Simulation summary

Within HISS, O-deficient site (V_O) with added N close to the a-HfO2/a-InGa3Zn2O8 interface (2.5 Å into the amorphous InGa3Zn2O8 from interface 1) (remark: one site in one model; includes a wider rearrangement of the stack; a lower structure may be missing; its depth differs with its charge; not checked against measurements) is found to have a binding energy (positive if bound) relative to a free N atom (Fermi level at the VBM of amorphous InGa3Zn2O8) of 8.43 eV and a binding energy (positive if bound) relative to a free N atom (Fermi level at mid-gap of amorphous InGa3Zn2O8) of 4.62 eV. Within HISS, O-deficient site (V_O) with added N close to the a-Al2O3/a-InGaZnO4 interface (5.1 Å into the amorphous Al2O3 from interface 2) (remark: one site in one model; includes a wider rearrangement of the stack; a lower structure may be missing; an unsure charge correction; not checked against measurements) is found to have a binding energy (positive if bound) relative to a free N atom (Fermi level at the VBM of amorphous InGaZnO4) of 5.99 eV and a binding energy (positive if bound) relative to a free N atom (Fermi level at mid-gap of amorphous InGaZnO4) of 2.44 eV. Within hybrid DFT (HSE06), O-deficient site (V_O) with added N close to the a-Al2O3/a-InGaZn4O7 interface (5.2 Å into the amorphous Al2O3 from interface 1) (remark: one site in one model; not checked against measurements) is found to have a binding energy (positive if bound) relative to a free N atom (charge 0 before and after) of 6.39 eV. Within HISS, an O vacancy with added N near the interface of amorphous Al2O3 on amorphous InGa3Zn2O8 (0.8 Å into the amorphous InGa3Zn2O8 from interface 2) (remark: one site in one model; a lower structure may be missing; includes a wider rearrangement of the stack; not checked against measurements) is found to have a binding energy (positive if bound) relative to a free N atom (charge +2 before and after) of 0.86 eV, a binding energy (positive if bound) relative to a free N atom (Fermi level at the VBM of amorphous InGa3Zn2O8) of 4.89 eV and a binding energy (positive if bound) relative to a free N atom (Fermi level at mid-gap of amorphous InGa3Zn2O8) of 1.26 eV. Within DFT (r2SCAN), an O vacancy with added N near the interface of amorphous HfO2 on amorphous InGaZn4O7 (6.7 Å into the amorphous InGaZn4O7 from interface 1) (remark: one site in one model; not checked against measurements) is found to have a binding energy (positive if bound) relative to a free N atom (charge 0 before and after) of 4.10 eV. O-deficient site (V_O) with added N close to the a-Al2O3/a-SiO2 interface (1.2 Å into the amorphous Al2O3 from interface 1) was studied in DFT (r2SCAN) (remark: one site in one model; not checked against measurements), where its binding energy (positive if bound) relative to a free N atom (charge 0 before and after) equals 6.45 eV and its binding energy (positive if bound) relative to a free N atom (Fermi level at the CBM of amorphous Al2O3) equals 9.33 eV. Within hybrid DFT (HSE06), oxygen-vacancy–nitrogen complex near the amorphous SiO2/amorphous InGaZnO4 interface (model no. 2) (3.2 Å into the amorphous InGaZnO4 from interface 1) (remark: one site in one model; not checked against measurements) is found to have a binding energy (positive if bound) relative to a free N atom (charge +1 before and after) of 3.66 eV, a binding energy (positive if bound) relative to a free N atom (charge 0 before and after) of 4.15 eV and a binding energy (positive if bound) relative to a free N atom (Fermi level at the CBM of amorphous InGaZnO4) of 5.80 eV.